Computed values

| Formula | Method | Remark | Electron injection barrier [eV] | Hole injection barrier [eV] |
|---|---|---|---|---|
| BaO₂H₂(001) (P2₁/c) with an Ag(111) (Fm3̄m) overlayer | r2SCAN+rVV10 with HSE06 band edges | this method failed a lab check: a barrier's change between two metals on one substrate | 3.11 | 3.37 |